With HSE06, we obtain for V4CrMn in P4/mmm, No. 123 a density of states within about 0.2 eV of the Fermi energy of 0.521 states/eV per atom.
Calculations on HfCrIr6 in P4/mmm, No. 123 with LDA yield a density of states within about 0.2 eV of the Fermi energy of 0.647 states/eV per atom, a spin polarization around the Fermi energy of 15.63 %, a Hill-averaged shear modulus GH of 207.1 GPa, an E_Hill of 517.8 GPa, an elastic constant C11 of 625.0 GPa and an elastic constant C12 of 150.0 GPa.
With MS-PBEl, we obtain for Pd5Ni in P-62m, No. 189 a density of states within about 0.2 eV of the Fermi energy of 1.249 states/eV per atom, a spin polarization around the Fermi energy of -51.03 % and a maximum local spin moment of 1.191 μB.
Calculations on Ag2TcF6 in P-3m1, No. 164 (on the lattice of Na2TcF6) with PBEsol (remark: doubtful: the average over energy may be far from the value at the Fermi level itself, and can even change the other way) yield a density of states within about 0.2 eV of the Fermi energy of 1.589 states/eV per atom.
With r2SCAN, we obtain for InB4N2Sb3 in R3m a density of states within about 0.2 eV of the Fermi energy of 0.162 states/eV per atom.
With PBEsol, we obtain for Mg3Ag4Al in I4/mmm (on the lattice of Mg3Pd4Al) a density of states within about 0.2 eV of the Fermi energy of 0.219 states/eV per atom.
Calculations on Zr3W2 in I4/mmm, No. 139 with PBEsol yield a density of states within about 0.2 eV of the Fermi energy of 1.517 states/eV per atom, a Hill-averaged shear modulus GH of 36.83 GPa, an E_Hill of 101.3 GPa, an elastic constant C11 of 197.0 GPa, an elastic constant C12 of 120.8 GPa and an elastic constant C13 of 102.4 GPa.
Calculations on Zr2Au2C in R-3m, No. 166 with PBEsol yield a density of states within about 0.2 eV of the Fermi energy of 0.468 states/eV per atom, a Hill-averaged shear modulus GH of 56.13 GPa, an E_Hill of 149.5 GPa, an elastic constant C11 of 202.3 GPa, an elastic constant C12 of 87.95 GPa and an elastic constant C13 of 133.3 GPa.
Calculations on ordered Zr1.5Ti0.5NbGe2 in Amm2, No. 38 (+6.75% shear strain between [001] and [010]) with PBEsol yield a density of states within about 0.2 eV of the Fermi energy of 0.487 states/eV per atom, a total energy per atom referenced to zero strain of 24.32 meV/atom and a shearing stress of 6.552 GPa.
Calculations on Ta2MoSe4Te2 in P3m1, No. 156 with LDA yield a density of states within about 0.2 eV of the Fermi energy of 0.630 states/eV per atom.
Calculations on Nb2MoNi in Fm-3m (on the lattice of Nb2MoRu) with PBEsol yield a density of states within about 0.2 eV of the Fermi energy of 1.201 states/eV per atom, a mean carrier speed at the Fermi energy of 3.202 10⁵ m/s, a Hill-averaged shear modulus GH of 56.07 GPa, an E_Hill of 153.0 GPa, an elastic constant C11 of 239.8 GPa and an elastic constant C12 of 161.5 GPa.
Calculations on CrRuGa in P3m1 with LDA (remark: doubtful) yield a density of states within about 0.2 eV of the Fermi energy of 1.008 states/eV per atom, a spin polarization around the Fermi energy of -49.87 % and a maximum local spin moment of 2.201 μB.